compound, system, method, result
first intermediate in the aqueous cleavage of the Si-H bond of Si(GeH3)(OH)2-H (a cluster model of SiGe) by F⁻, "3 further explicit waters, etchant at 1 mol/L, associative path; at this point: adduct", B3LYP-D4/C-PCM, length of the Si–H bond to the leaving group 1.491 angstrom; Si–F distance to the incoming group 1.786 angstrom; angle of the new bond relative to the bond to the leaving group 88 degrees
first transition state in the aqueous cleavage of the Si-H bond of SiF3-H by HF, "3 further explicit waters, etchant at 1 mol/L, associative path; at this point: Si-F forms and 2 H transfers", B3LYP-D4/C-PCM, length of the Si–H bond to the leaving group 1.449 angstrom; unsigned wavenumber of the imaginary mode 84 1/cm; bond-forming Si–F distance 2.505 angstrom; angle of the bond being formed to the leaving-group bond 73 degrees
third intermediate in the aqueous cleavage of the Si-H bond of Si(GeH3)F2-H (a cluster model of SiGe) by F⁻, "3 further explicit waters, etchant at 1 mol/L, associative path; at this point: adduct", B3LYP-D4/C-PCM, length of the Si–H bond to the leaving group 1.497 angstrom; Si–O distance to the incoming group 2.063 angstrom; angle of the new bond relative to the bond to the leaving group 85 degrees
gaseous SiH2(NCO)⁺, "singlet, cation of: dihydrido(isocyanato)silicon", ωB97X-D3(BJ), distance from the silicon centre to a ligand hydrogen atom 1.464 angstrom; Si–N distance 1.611 angstrom; hydrogen–silicon–hydrogen angle 123 degrees; H-Si-N bond angle 119 degrees
gaseous SiH2Cl2, name: dichlorosilane (DCS), ωB97X-D3(BJ), distance from the silicon centre to a ligand hydrogen atom 1.471 angstrom; distance from the silicon centre to a ligand chlorine atom 2.038 angstrom; chlorine–silicon–chlorine angle 110 degrees; Cl-Si-H bond angle 109 degrees; hydrogen–silicon–hydrogen angle 113 degrees
the gas-phase ligand exchange SiHCl3 + SiH2Cl2 → SiCl4 + SiH3Cl, -, ωB97X-D3(BJ), first reactant's reacting Si–H bond length 1.47 angstrom; Mayer bond index for the Si-H bond that reacts in the first reactant 0.94; Hirshfeld charge q_Si in reactant 1 0.35 e; reacting Si-Cl bond distance in reactant 2 2.04 angstrom; second-reactant Mayer bond order for the Si–Cl bond that undergoes reaction 1.18; Hirshfeld charge at the Si center of the second reactant 0.35 e
TS of the Si(CH3)3 + H2 abstraction channel in the gas-phase reaction of H atoms with SiH(CH3)3, doublet pathway, ωB97X-D3(BJ), Si···H separation in the bond undergoing cleavage 1.63 angstrom; breaking-bond Si-H MBO 0.70; forming H–H bond length 1.12 angstrom; MBO of the forming H–H bond 0.22
gaseous Si3H8, name: trisilane, ωB97X-D3(BJ), distance from the silicon centre to a ligand hydrogen atom 1.487 angstrom; Si-Si distance (center to ligand) 2.329 Å; H-Si-H angle (at the central atom) 108 degrees; H-Si-Si angle (at the central atom) 110 degrees; Si-Si-Si angle (at the central atom) 110 degrees
gaseous SiH3(CH2Ph)⁺, "doublet, cation of: (benzyl)silane", ωB97X-D3(BJ), distance from the silicon centre to a ligand hydrogen atom 1.477 angstrom; distance from the silicon centre to a ligand carbon atom 1.968 angstrom; θ_min(C–Si–H) 104 degrees; largest C–Si–H bond angle 107 degrees; minimum bond angle θ(H–Si–H) 112 degrees; ∠(H–Si–H)_max 113 degrees
third transition state in the aqueous cleavage of the Si-H bond of Si(OH)3-H by F⁻, "3 further explicit waters, etchant at 1 mol/L, associative path; at this point: H transfer", B3LYP-D4/C-PCM, length of the Si–H bond to the leaving group 3.387 angstrom; unsigned wavenumber of the imaginary mode 927 1/cm
first-order saddle point along the gas-phase oxidative-addition pathway from MoI4 + SiH4 to MoH(SiH3)I4, singlet pathway, ωB97X-D3(BJ), Si···H separation in the bond undergoing cleavage 3.55 angstrom; breaking-bond Si-H MBO 0.00; r(Mo–Si) for the bond being formed 2.58 angstrom; Mayer bond order of the forming Mo-Si bond 0.85; r(Mo–H) for the bond being formed 1.63 angstrom; Mayer bond order of the forming Mo-H bond 0.81
gaseous SiH3(SH)⁺, "doublet, cation of: (sulfanyl)silane", ωB97X-D3(BJ), distance from the silicon centre to a ligand hydrogen atom 1.467 angstrom; Si–S distance 2.265 angstrom; minimum bond angle θ(H–Si–H) 116 degrees; ∠(H–Si–H)_max 117 degrees; θ_min(H–Si–S) 100 degrees; largest H–Si–S bond angle 102 degrees